Within RPBE on r²SCAN geometries, Y migration by the vacancy mechanism in Mo2C (space group Pbcn) (on Mo's site, paired with a vacancy of Mo, axes a < c < b) (remark: not checked against measurements; activation energies built on it missed their lab check) is found to have a migration energy along [001] of 3.34 eV, an upper-bound activation energy for migration in three dimensions of 3.58 eV and an E_saddle,max (solute hops) − E_min (solute–vacancy pair) of 2.79 eV.

The Ga_Al-V_O complex in α-Al2O3 (space group R-3c, rhombohedral) (charge +1, spin 1/2, about C1 symmetry, nucleus: Al with 5 O at 1.78 to 1.96 Å, 2.88 Å from the atom with the most spin) was studied in PBEsol on HSE06 geometries (remark: this charge is never the stable one), where its aluminum-27 nuclear quadrupole coupling eQV_zz/h equals 5.39 MHz and its atomic spin population (Voronoi partitioning) equals 0.075 electrons.

The Pt_Si-S_Si complex in c-Si (charge +1, spin 1/2, about C1 symmetry, nucleus: Pt with 3 Si at 2.33 to 2.35 Å and 1 S at 2.45 Å, part of the defect and with the most spin) was studied in DD-PBE0 on HSE06 geometries (remark: transition-metal guests' couplings missed their lab check; much of the isotropic part may be the PAW potential's error; the orbital term is left out, and may be large), where its isotropic hyperfine interaction a_iso with platinum-195 equals -206 MHz.

the reaction SiH2SiH2* → 2 SiH2* on Si-terminated Mo3Si(110) precovered with 4.4 Cl per nm² (1.35 nm² of surface per periodic cell) was studied in r²SCAN+rVV10//rev-vdW-DF2 (remark: the same calculation in rev-vdW-DF2 missed its lab check on clean surfaces' barriers; the barrier may be too high, as the path starts above the reactants' lowest state; no saddle was found on the path), where its E_a along the proposed path (from the adsorbed reactant) equals 0.69 eV, its peak energy of the proposed pathway relative to the adsorbed products at infinite separation equals 1.06 eV and its E_max(covered) − E_max(clean) along the proposed path, each referenced to the gas equals -0.39 eV.

Within HSE06 ΔSCF on r²SCAN geometries, a metal with a share of the trapped electrons at interstitial H (charge -1; with two electrons trapped on metals) in amorphous In-Ga oxide (In:Ga = 3:1) (remark: not checked against measurements; a learned potential made the glass; most sites may ionize in a larger cell; some sites aren't minima in HSE06; most sites include a lasting rearrangement of the glass; most sites are probably less stable than at charge +1) is found to have a dispersion (1 s.d.) of indium 3d core-level shifts among the 48 such sites occupied by indium of 0.28 eV.

Within HSE06, an O vacancy plus H close to the interface between SiO2 and a polar face of GaN (amorphous SiO2 on GaN(0001) (Ga face), interface no. 1, 2.5 Å from the interface into the SiO2) (remark: one site in one model; the passivant doesn't stay bonded at the defect) is found to have a total spin magnetic moment (q = +2) of 1 μB, a d_min of the H atom (bond to O, q = +2) of 1.007 Å, an atomic charge of H in the intrinsic atomic orbital basis, charge state +2 of 0.39 e and a maximum Hirshfeld spin moment on a single atom (Si), charge state +2 of 0.34 μB.

gaseous ZrH (name: zirconium monohydride) was studied in binary-encounter-Bethe (BEB) theory on G0W0 levels//ωB97X-D3(BJ) (remark: not checked against measurements; a ground state's spin is unsure), where its peak value of the total electron ionisation cross-section Q_ion equals 8.27 Å² and its electron energy E_max at peak ionization cross section equals 46 eV.

Ti GB diffusion in fcc Ir (along the Σ7 (321)[-111] symmetric tilt GB) was studied in RPBE (remark: the same calculation in r2SCAN missed its lab check), where its [-111] diffusion activation energy, migration plus any defect formation equals 2.52 eV, its [1-45] diffusion activation energy, migration plus any defect formation equals 2.63 eV, its minimum activation energy over directions, referenced to bulk diffusion equals -1.64 eV and its minimum Q_gb plus segregation energy, relative to lattice diffusion equals -1.68 eV.

The point defect N_O in periclase (MgO) (M_tot = 1 μ_B at q = +2, M_tot = 2 μ_B at q = +1) was studied in DD-r²SCAN (remark: one charge is never the lowest (negative U)), where its E(2+/+) - E_VBM equals 1.02 eV and its E_CBM - E(2+/+) equals 7.60 eV.

The reaction Zr* + 4 F* + 4 Zn(C2H5)2(g) → Zr vacancy + Zr(C2H5)4(g) + 4 ZnF(C2H5)(g) at a top Zr atom (originally bonded to 6 F) on beta-ZrF4 (-111) (simulation cell with a 1.80 nm² cross-section parallel to the surface) was studied in rev-vdW-DF2//r²SCAN+rVV10 (remark: r2SCAN+rVV10 missed its lab check on which materials etch), where its total reaction energy per atom removed equals 7.05 eV.

Within RPBE//rev-vdW-DF2, the reaction Ir(CH2CHCH2)(CH2CCH2)* → Ir(CH2CHCH2)* + CH2CCH2* on Si-terminated IrSi(011) (axes b < a < c) precovered with 15.3 Si per nm² (1.57 nm² of surface per periodic cell) (remark: this method puts whole depositions too far uphill; the surface itself rearranges; an adsorbed state may be short-lived; the layer is metastable) is found to have a ΔE_rxn (species adsorbed separately) of -1.41 eV.

A C atom (bonded to 3 C, and to Mo of the surface) of intact adsorbed Ru(EtCp)2 on adsorbate-free Mo(110) (adsorbed at an areal density of 0.89/nm²) was studied in RPBE ΔSCF on r²SCAN+rVV10 geometries (remark: its lab check passed, but had no case like this; partly dissociated, with a bond stretched by over 18%), where its binding energy of the C 1s photoemission line (zero at the Fermi level, calibrated using one measured line) equals 284.55 eV.

N on O's site next to Sn on Ga's site in β-Ga2O3 (space group C2/m) (in its lowest form at each charge) was studied in r2SCAN (remark: the pair may not be bound; not checked against measurements), where its E(2+/+) - E_VBM equals 0.08 eV, its pressure coefficient of ε(+2/+1) − E_V equals -11 meV/GPa and its pressure coefficient of the depth of the (+2/+1) charge transition level below the conduction band edge equals 56 meV/GPa.

the RuF5 + AlH3 → AlH3F + RuF4 reaction with all species adsorbed on Al/Ru-terminated RuAl(110) was studied in RPBE//rev-vdW-DF2 (remark: this method puts whole depositions too far uphill), where its ΔE_rxn (species adsorbed separately) equals -1.46 eV.

An ordered monolayer of the carboxylic acid C13H26O2 (R-COOH → RCOO* + H*, R = dodecyl, H* on a surface anion) on uncovered (0001) surface of the hexagonal phase of La2O3 (surface density 4.99 molecules per nm², 2 in each cell) was studied in rev-vdW-DF2 (remark: includes a rearrangement of the surface), where its tail gauche bond count equals 0 per cell, its average number of bonds between adsorbate and surface, N_b equals 4 per molecule and its average O(molecule)–La(surface) bond distance equals 2.73 Å.

Interstitial Rh in TaN (space group P-6m2) was studied in r2SCAN, where its Bader charge on Rh equals -0.71 e, its Rh magnetic moment equals 0 μB, its V_rel equals 22.8 Å^3, its shortest rhodium-nitrogen distance equals 1.93 Å and its shortest rhodium-tantalum distance equals 2.32 Å.